Simulation summary

At the GGA-PBEsol level, Ba2SnTiO6 in Fm-3m shows a computed E$_{g}$ of 2.5 eV.

At the DFT-LDA level, SiSeBr$_{2}$ in C2/m, No. 12 shows a mean atomic volume of 25 Å³/atom.